ScRh4Ga3 [R-3m], (10-10) face, 5.0-Å-thick slab by PBEsol -> γ_surf 2.01 J m⁻²
TaNb2Mo3 [Amm2], (010) surface, 4.8 Å film by r²SCAN -> ⟨dNN⟩ 2.560 Å, film thickness measured between the outermost atomic centers 3.142 Å, shortest interatomic distance d_min 2.496 Å